DFT results

1. AgScS₂ (space group R3m, no. 160): DFT (PBEsol) mean atomic volume 20.0 Å³/atom
2. wurtzite AlN: DFT (PBEsol) unit-cell edge length a 3.113 angstrom, c 4.982 angstrom [expt.: a = 3.112 Å (wurtzite, 300 K)]
3. SnSi₂CGe₂(100) surface (space group Imm2, no. 44), 5.6 Å thick film: DFT (PBEsol) DOS within ~0.2 eV of EF 0.299 states/eV per atom
4. FePCl (space group Pmn2₁, no. 31): DFT (PBE) (remark: doubtful) hole effective mass (harmonic mean over directions) 2.433 m₀
5. FeB-type TiSi(001) surface, 7.4 Å thick film: DFT (PBEsol) surface energy 2.71 J/m²
6. AlTiAs(010) surface (space group Fdd2, no. 43), 4.4 Å thick film: DFT (PBE) surface energy 1.33 J/m²
7. Nb₄As₃P (space group Cm, no. 8), C_P, on 1 of 6 sublattice sites: DFT (PBEsol) DOS within ~0.4 eV of EF 0.325 states/eV per atom
8. Al₂In₂PAs₃(010) surface (space group Cm, no. 8), 8.2 Å thick film: PBEsol+D3 calculated bandgap energy 1.21 eV
9. BiSc₃O₆ (space group R3, no. 146): PBEsol0 calculated bandgap energy 4.85 eV
10. FeCl₂ (space group R3̄m, no. 166), two-dimensional structure, 4 layers thick: DFT-LDA DOS within ~0.2 eV of EF 0.934 states/eV per atom, spin polarization near EF -100 %, largest atomic spin magnetic moment 3.375 μ_B
11. SnGeO₄(110) surface (space group I4₁md, no. 109), 6.9 Å thick film: DFT (PBEsol) surface energy 1.08 J/m²
12. rock-salt NaI(110) surface, 11.3 Å thick film: DFT (PBEsol) electron affinity 2.39 eV [expt.: NaI (Fm-3m): electron affinity = 1.5 eV]